DFT results

Q: What does transition-state theory on HSE06-D3(BJ)//r2SCAN+rVV10 give for the reaction CF3COOH → O2CCF3* + H* (opening one of the surface's Si-O bonds) on methylated amorphous SiO2 with 2.8 Si-CH3/nm² and 1.4 OH/nm² (model of SiOCH) (1.45 nm² cell, gas at 10 Pa) (remark: r2SCAN+rVV10 missed its lab check on sticking probabilities; one patch of a glass that a learned potential made; the product can fall back, so it assumes a further step that takes 1 s; the slab may have a lower form; with estimated vibrations)?
A: The log10(net TOF / s⁻¹) at 150 °C, without competing reactions is -16.7, the log10(net TOF / s⁻¹) at 250 °C, without competing reactions is -16.3, the log10(net TOF / s⁻¹) at 350 °C, without competing reactions is -16.0 and the log10(net TOF / s⁻¹) at 450 °C, without competing reactions is -15.7.

Task: estimate the transition-state theory on rev-vdW-DF2//r2SCAN+rVV10 result for the reaction Hf(NMe2)4 → C8H23HfN4* + H* (by C-H scission; Hf(NMe2)4 = tetrakis(dimethylamido)hafnium) at a full inhibitor layer of butyl(dimethylamino)dimethylsilane (bound by SiMe2(nBu)(NMe2) → SiC8H20N* + ½ H2; 2.0 per nm²), less one molecule per cell, on W (110), bare (1.48 nm² cell, gas at 10 Pa) (remark: not checked against measurements; assumes that the H is carried off; other bonds change too; with estimated vibrations).
Answer: log10(net TOF / s⁻¹) at 150 °C, without competing reactions -6.6, log10(net TOF / s⁻¹) at 250 °C, without competing reactions -6.7 and log10(net TOF / s⁻¹) at 350 °C, without competing reactions -6.7

Q: What does transition-state theory on rev-vdW-DF2//r2SCAN+rVV10 give for the reaction C5HF6O2* + H2 → Hhfac + H* at a full inhibitor layer of hexafluoroacetylacetone (enol) (bound by Hhfac + NH2* → C5HO2F6* + NH3; 1.7 per nm²) on amorphous Si3N4 with surface densities of 4.3 NH2 and 4.3 NH per nm² (1.16 nm² cell, gas at 10 Pa) (remark: r2SCAN+rVV10 missed its lab check on layers' densities and losses; its edge-sharing tetrahedra may be unusually reactive; one patch of a glass that a learned potential made; the slab has a lower form)?
A: The log10(net TOF / s⁻¹) at 150 °C, without competing reactions is -21.2, the log10(net TOF / s⁻¹) at 250 °C, without competing reactions is -16.8, the log10(net TOF / s⁻¹) at 350 °C, without competing reactions is -13.8 and the log10(net TOF / s⁻¹) at 450 °C, without competing reactions is -11.6.

Q: What does transition-state theory on optB88-vdW//r2SCAN+rVV10 give for the reaction RuO4 → RuO3* + O* at a full inhibitor layer of ethanethiol (bound by EtSH → C2H5S* + ½ H2; 6.3 per nm²) on Ru (0001), bare (1.57 nm² cell, gas at 10 Pa) (remark: not checked against measurements; each molecule is taken to wait as the bound ion; from a constrained structure, not a true saddle; the adsorbed precursor is ionized, so this holds only at about one per cell; the inhibitors move aside, over an unknown barrier; the rate leaves out the wait in a deeper state, so may be far too fast; the top may be a constrained point on the way into the layer; with estimated vibrations)?
A: The log10(net TOF / s⁻¹) at 150 °C, without competing reactions is 2.2, the log10(net TOF / s⁻¹) at 250 °C, without competing reactions is 2.9 and the log10(net TOF / s⁻¹) at 350 °C, without competing reactions is 2.6.